Simulation summary

According to PBE0-D3(BJ)/SMD//B3LYP-D4, Si-H scission by H2O (aq., Si(GeH3)(OH)2-H cluster for SiGe) (3 further explicit waters, in pure water, associative path) (remark: this method missed its lab check) has a Δ‡G at 25 °C (greatest increase from the reactants or any preceding local minimum) of 87.9 kJ mol⁻¹ and a log10 of the Eyring rate constant per bond (s⁻¹) in pure water at 25 °C of -2.6.